Calculated properties

* Li5SbO5 (C2/m): r2SCAN+rVV10 stabilisation energy of the self-trapped hole relative to the delocalised hole 0.67 eV, position of the hole polaron level relative to the valence band edge 2.14 eV
* orthorhombic ErZr2Sn (Cmcm, No. 63): r²SCAN modulus of rigidity 34 GPa, modulus of elasticity in tension 89 GPa
* ZnGaAsS (Pmm2): r2SCAN+rVV10 density ρ 4.76 g/cm3, cohesive energy 3.31 eV per atom
* orthorhombic MnAm2N3 (Immm, No. 71), V_N^{×} defect: r²SCAN change in total cell magnetization due to one vacancy 0.91 μB
* Tc6Co5Ga (Pmma): r²SCAN formation energy per atom 0.03 eV per atom
* tetragonal MgAl2GeN4 (I-42m, No. 121): HSE06 cell volume per atom 11.0 Å³ per atom
* tetragonal Mo5B3 (I4/mcm, No. 140), C_i defect: r²SCAN binding energy of a single interstitial C atom -1.97 eV, ΔV on adding one C atom 6.9 Å³, difference in total cell magnetic moment (with minus without one interstitial C atom) 0.00 μB
* SrLuCuSe3 (Cmcm), (130) surface: r²SCAN surface energy σ 0.50 J/m²
* In5As3Se3 (Cm), (010) surface: r2SCAN+rVV10 surface energy σ 0.63 J/m²
* HfTi2O6 (Pbcn): the study of doping limits (r2SCAN, against HSE06's band edges) E_pin(p-type) − E_VBM 1.64 eV, n-type doping limit below the conduction band minimum 0.12 eV
* monoclinic Ti7Sn4 (Pm, No. 6): r²SCAN net spin moment 0.24 μB per atom
* Al3BC3 (P63/mmc): r²SCAN density ρ 2.67 g/cm3, energy relative to the most stable decomposition products 6 meV atom⁻¹, cohesive energy 5.90 eV per atom [observed: Al3BC3 (phase not stated): density = 2.58 g/cm³ (ceramic)]
* rhombohedral Sc2MgC (R-3m, No. 166): r²SCAN formation energy per atom -0.45 eV per atom
* monoclinic Cu2CdIn2Se5 (Cm, No. 8): HSE06 theoretical Eg (direct) 0.60 eV, theoretical electronic band gap Eg with SOC included 0.56 eV
* LaGaTeO6 (P-31c): HSE06 theoretical energy gap 5.28 eV
* rhombohedral AgScSe2 (R3m, No. 160), V_Ag^{×} defect, Ag-rich chemical potentials: r²SCAN E_form 0.44 eV